{"formula": "matlockite-type CaIF", "sg": "P4/nmm", "xc": "HSE06+D3", "heat of formation [eV per atom]": -3.0}
{"formula": "BaLuF₅", "sg": "#140", "xc": "DFT (r2SCAN)", "heat of formation [eV per atom]": -4.3}